First-principles data

| Formula | Space group | Case | experimental value | Functional | Remark | Result |
|---|---|---|---|---|---|---|
| double perovskite NaCs₂SbCl₆ | - | point defect Oᵢ⁰, 30-atom cell | - | HSE06 hybrid DFT | - | largest displacement magnitude among host-lattice atoms 0.914 Å |
| TaAu5 | C2/m | (110) surface, 11.1 Å film | - | r2SCAN+rVV10 | - | work function φ 5.0 eV |
| AlNb2C | Cm | - | - | r2SCAN+SOC | doubtful: the average over energy may be far from the value at the Fermi level itself, and can even change the other way | electronic density of states near the Fermi level (within about 0.4 eV) 0.332 states/eV per atom |
| HgTeSe₂ | C2/m, no. 12 | two-dimensional crystal, 5 layers | - | rVV10 | - | ionization energy 5.1 eV |
| AgZn3InS5 | P1 | Sb substituting for S (site 2 of 10), 1 in 20 | - | DFT (PBEsol) | - | calculated E_LUMO − E_HOMO 0.147 eV |
| RuSrO₃ | P6₃/mmc, no. 194 | - | RuSrO3 (orthorhombic perovskite, Pnma): saturation moment per atom = 0.28 μB | rMS-RPBEl | - | net spin moment 0.2 μ_B/atom |
| Cu₂Ni₇La₃ (100) surface | C2/m, no. 12 | 8.2 Å film | - | DFT (PBEsol) | - | electronic density of states near the Fermi level (within about 0.2 eV) 0.669 states/eV per atom |
| RbAu2AsS4 | I222 | - | - | vdW-DF-C09 | - | electron band mass 0.58 m₀ |
| Al₄CuIr₅ (110) surface | P4/mmm, no. 123 | 4.2 Å film | - | DFT (PBEsol) | - | work function φ 5.1 eV |
| Ag₄LaMg₂Ca | R3̄m, no. 166 | point defect Ag_Ca⁰, 32-atom cell, from the pure elements | - | DFT (PBEsol) | - | formation energy E_f 0.9 eV |
| Hf2Fe2Zn | P4/mbm | neutral Zn vacancy, 30-atom cell | - | PBEsol+DMFT | - | largest long-lived d-shell local moment in the paramagnetic state 0.728 μ_B; instantaneous d-shell moment (maximum over sites) 1.895 μ_B |
| ZnSc₄ (101) surface | I4/mmm, no. 139 | 6.4 Å film | - | HSE12 | - | electronic density of states near the Fermi level (within about 0.2 eV) 0.492 states/eV per atom |
| IrCuAl6 | P4/mmm | Co substituting for Cu, 1 in 4 | - | DFT (PBEsol) | - | electronic density of states near the Fermi level (within about 0.4 eV) 0.403 states/eV per atom |
| FeRuP₂ | Pmc2₁, no. 26 | - | - | DFT (PBEsol) | - | enthalpy of formation -0.7 eV/atom |
| GaNi₃Te₂ | P6₃/mmc, no. 194 | two-dimensional crystal, 2 layers | - | DFT-LDA | - | work function φ 4.4 eV |
| SnCuAuAg (112̄0) surface | P3m1, no. 156 | 8.4 Å film | - | DFT (PBEsol) | doubtful | electronic density of states near the Fermi level (within about 0.2 eV) 0.333 states/eV per atom |
| Sc2AgGa2 | P4/mbm | - | - | DFT (PBEsol) | - | min. optical phonon freq. at Γ (imag. as negative) 62.55 cm⁻¹ |
| MnFr₂Cl₄ | I4/mmm, no. 139 | - | - | r2SCAN meta-GGA | - | calculated widest band gap in the vicinity of the Fermi level 3.708 eV; calculated E_LUMO − E_HOMO 3.708 eV |
| Y₈GeTe₃Se₃ | R3̄m, no. 166 | - | - | optPBE-vdW | - | electronic density of states near the Fermi level (within about 0.4 eV) 0.473 states/eV per atom |
| VZrB₄ | P6/mmm, no. 191 | point defect Hf_Zr, 1 in 4 | - | OFR2 | - | electronic density of states near the Fermi level (within about 0.4 eV) 0.340 states/eV per atom |
| Hf₃N₂O₃ | Cm, no. 8 | point defect Se_N (site 1 of 4), 1 in 8 | - | r2SCAN meta-GGA | doubtful: two programs disagree under PBEsol | substitutional energy 3.8 eV |
| Ga₂InBAs₄ (010) surface | Cm, no. 8 | 5.9 Å film | - | DFT-LDA | doubtful: it includes the strain energy of another functional's geometry | surface energy σ 0.7 J/m^2 |
| SnCuNi₂ | Pmmm, no. 47 | - | - | MS1 | - | calculated E_gap 0.0 eV |
| CaIr2Sn2 | P4/nmm | (110) surface, 4.4 Å film | - | HSE06 hybrid DFT | doubtful: it includes the strain energy of another functional's geometry | surface energy σ 0.9 J/m^2 |